First-principles data

When holes in 27R-SiC [R3m] is calculated with HSE06+SOC, the Seebeck coefficient S at T = 600 K and doping concentration 1e+18 cm⁻³ is 679 μV K⁻¹, the Seebeck coefficient S at T = 600 K and doping concentration 1e+19 cm⁻³ is 481 μV K⁻¹, the Seebeck coefficient S at T = 600 K and doping concentration 1e+20 cm⁻³ is 287 μV K⁻¹ and the Seebeck coefficient S at T = 600 K and doping concentration 1e+21 cm⁻³ is 121 μV K⁻¹.
We ran HSE06+SOC on holes in NaBaIrH6 [F-43m] (remark: The holes are so heavy that they may hop rather than move in bands, which the calculation assumes) and found that its Seebeck coefficient S at T = 600 K and doping concentration 1e+18 cm⁻³ is 830 μV K⁻¹, its Seebeck coefficient S at T = 600 K and doping concentration 1e+19 cm⁻³ is 632 μV K⁻¹, its Seebeck coefficient S at T = 600 K and doping concentration 1e+20 cm⁻³ is 433 μV K⁻¹ and its Seebeck coefficient S at T = 600 K and doping concentration 1e+21 cm⁻³ is 231 μV K⁻¹.
We ran HSE06+SOC on electrons in GeSi2As3 [C2/m] and found that its Seebeck coefficient S at T = 600 K and doping concentration 1e+18 cm⁻³ is -573 μV K⁻¹, its Seebeck coefficient S at T = 600 K and doping concentration 1e+19 cm⁻³ is -376 μV K⁻¹, its Seebeck coefficient S at T = 600 K and doping concentration 1e+20 cm⁻³ is -190 μV K⁻¹ and its Seebeck coefficient S at T = 600 K and doping concentration 1e+21 cm⁻³ is -69 μV K⁻¹.
We ran HSE06+SOC on electrons in bridgmanite (magnesium metasilicate) [Pnma, no. 62] and found that its Seebeck coefficient S at T = 600 K and doping concentration 1e+18 cm⁻³ is -476 μV K⁻¹, its Seebeck coefficient S at T = 600 K and doping concentration 1e+19 cm⁻³ is -281 μV K⁻¹ and its Seebeck coefficient S at T = 600 K and doping concentration 1e+20 cm⁻³ is -112 μV K⁻¹.
When electrons in Zn2SiTe4 [I-42m, no. 121] is calculated with HSE06+SOC, the Seebeck coefficient S at T = 600 K and doping concentration 1e+18 cm⁻³ is -521 μV K⁻¹, the Seebeck coefficient S at T = 600 K and doping concentration 1e+19 cm⁻³ is -326 μV K⁻¹, the Seebeck coefficient S at T = 600 K and doping concentration 1e+20 cm⁻³ is -156 μV K⁻¹ and the Seebeck coefficient S at T = 600 K and doping concentration 1e+21 cm⁻³ is -77 μV K⁻¹.
When holes in pyrochlore lutetium dititanate is calculated with r²SCAN+SOC, the Seebeck coefficient S at T = 600 K and doping concentration 1e+18 cm⁻³ is 778 μV K⁻¹, the Seebeck coefficient S at T = 600 K and doping concentration 1e+19 cm⁻³ is 580 μV K⁻¹, the Seebeck coefficient S at T = 600 K and doping concentration 1e+20 cm⁻³ is 382 μV K⁻¹ and the Seebeck coefficient S at T = 600 K and doping concentration 1e+21 cm⁻³ is 189 μV K⁻¹.
When holes in C6H3KN2O4 [Cc, no. 9] is calculated with r²SCAN+SOC (remark: The holes are so heavy that they may hop rather than move in bands, which the calculation assumes), the Seebeck coefficient S at T = 600 K and doping concentration 1e+18 cm⁻³ is 788 μV K⁻¹, the Seebeck coefficient S at T = 600 K and doping concentration 1e+19 cm⁻³ is 590 μV K⁻¹, the Seebeck coefficient S at T = 600 K and doping concentration 1e+20 cm⁻³ is 391 μV K⁻¹ and the Seebeck coefficient S at T = 600 K and doping concentration 1e+21 cm⁻³ is 190 μV K⁻¹.
We ran HSE06+SOC on holes in vacancy-ordered double perovskite cesium hexachloroplatinate(IV) (remark: The holes are so heavy that they may hop rather than move in bands, which the calculation assumes) and found that its Seebeck coefficient S at T = 600 K and doping concentration 1e+18 cm⁻³ is 773 μV K⁻¹, its Seebeck coefficient S at T = 600 K and doping concentration 1e+19 cm⁻³ is 575 μV K⁻¹, its Seebeck coefficient S at T = 600 K and doping concentration 1e+20 cm⁻³ is 376 μV K⁻¹ and its Seebeck coefficient S at T = 600 K and doping concentration 1e+21 cm⁻³ is 171 μV K⁻¹.
We ran HSE06+SOC on holes in SrO2 (strontium dioxide) [Pnma, no. 62] and found that its Seebeck coefficient S at T = 600 K and doping concentration 1e+18 cm⁻³ is 793 μV K⁻¹, its Seebeck coefficient S at T = 600 K and doping concentration 1e+19 cm⁻³ is 595 μV K⁻¹, its Seebeck coefficient S at T = 600 K and doping concentration 1e+20 cm⁻³ is 399 μV K⁻¹ and its Seebeck coefficient S at T = 600 K and doping concentration 1e+21 cm⁻³ is 219 μV K⁻¹.
We ran HSE06+SOC on electrons in K3LuV2O8 [P-3m1] and found that its Seebeck coefficient S at T = 600 K and doping concentration 1e+18 cm⁻³ is -711 μV K⁻¹, its Seebeck coefficient S at T = 600 K and doping concentration 1e+19 cm⁻³ is -513 μV K⁻¹, its Seebeck coefficient S at T = 600 K and doping concentration 1e+20 cm⁻³ is -318 μV K⁻¹ and its Seebeck coefficient S at T = 600 K and doping concentration 1e+21 cm⁻³ is -144 μV K⁻¹.
When electrons in SrTa2O6 (strontium metatantalate) [C2/m, no. 12] is calculated with HSE06+SOC, the Seebeck coefficient S at T = 600 K and doping concentration 1e+18 cm⁻³ is -679 μV K⁻¹, the Seebeck coefficient S at T = 600 K and doping concentration 1e+19 cm⁻³ is -481 μV K⁻¹, the Seebeck coefficient S at T = 600 K and doping concentration 1e+20 cm⁻³ is -290 μV K⁻¹ and the Seebeck coefficient S at T = 600 K and doping concentration 1e+21 cm⁻³ is -140 μV K⁻¹.
When holes in LaPdScSe3 [P21/m] is calculated with r²SCAN+SOC (remark: The undoped crystal's own electrons and holes change the coefficient by 10 μV/K or more up to 10²⁰ per cm³ at 300 K, up to 10²⁰ at 600 K and up to 10²⁰ at 900 K, and the second set's often at heavier doping and lower temperature too. Those values, of which some even have their sign reversed, hang on the overlap, and on giving electrons and holes the same relaxation time. r2SCAN can close a real gap. HSE06 gives these bands a gap of 0.21 eV), the Seebeck coefficient S at T = 600 K and doping concentration 1e+18 cm⁻³ is -32 μV K⁻¹, the Seebeck coefficient S at T = 600 K and doping concentration 1e+19 cm⁻³ is -25 μV K⁻¹, the Seebeck coefficient S at T = 600 K and doping concentration 1e+20 cm⁻³ is 41 μV K⁻¹ and the Seebeck coefficient S at T = 600 K and doping concentration 1e+21 cm⁻³ is 27 μV K⁻¹.